1. Sc3InN4 (space group R-3m), +1.5% uniaxial strain along [1-100]: AM05 average volume per atom 11.6 Å³/atom
2. tin diselenide (SnSe₂), 2D sheet, in-plane strain: +2.4%, biaxial: LDA theoretical band gap 0.79 eV
3. TaWN₂ (space group P6̄m2), using the TaNbN₂ cell parameters: rev-vdW-DF2 density of electronic states g(E) within roughly 0.2 eV on either side of the Fermi level 0.446 states/eV per atom, average Fermi velocity 5.198 10⁵ m/s
4. CaCuNiF₆ (space group P3̄1c): PBE+U largest atomic spin magnetic moment 1.840 μ_B
5. HfZrSnSe₆, 2D sheet, in-plane strain: +4.5%, biaxial: PBE ionization energy 6.07 eV
6. HfTi₂VO₈ (space group Pm): r2SCAN lattice parameter a 4.614 Å, cell length b 3.044 Å, lattice constant c 9.240 Å, calculated density 5.798 g/cm³, average nearest-neighbor distance 1.917 Å, β (conventional cell) 90.07 °
7. ScGa₂Y₃N₆ (space group C2/m): SevenNet-0 (machine-learned potential) Hill shear modulus 46.66 GPa, E_VRH 128.3 GPa, Poisson's ratio (Hill) 0.375, polycrystalline longitudinal sound velocity 6.326 km s⁻¹, aggregate shear-wave velocity V_S 2.829 km s⁻¹, Debye temperature derived from elastic moduli 407.2 K
8. Y₂GeSiO₇ (space group Cm), (010) plane strained biaxially by +0.5%: r2SCAN electron band mass 0.48 m_e
9. GeSi₂C₃ (space group P3m1): PBEsol theoretical smallest direct gap 2.427 eV
10. SnGeSi (space group Imm2), +3% [100] uniaxial strain: r2SCAN average volume per atom 26.0 Å³/atom
11. TiMoN2 (space group P-6m2), -3% biaxial strain in the (10-10) plane: PET-OMat-S (machine-learned potential) energy relative to the unstrained structure 39.48 meV atom⁻¹, average in-plane normal stress (+ tensile, − compressive) -22.65 GPa
12. LaLiOS (space group P4/nmm): MACE-MPA-0 (machine-learned potential) E_f -2.55 eV/atom